Calculated properties

When the first transition state in the aqueous cleavage of the Si-As bond of SiH2(OH)-AsH2 (a cluster model of arsenic-doped silicon) by F⁻ (3 further explicit waters, etchant at 1 mol/L, associative path; at this point: Si-F forms) is calculated with B3LYP-D4/C-PCM, the d(Si–As) for the bond to the leaving group is 2.386 Å, the imaginary-mode frequency ν_i (magnitude) is 100 1/cm, the length of the partially formed Si-F bond is 2.234 Å and the attack angle relative to the bond to the leaving group is 80 degrees.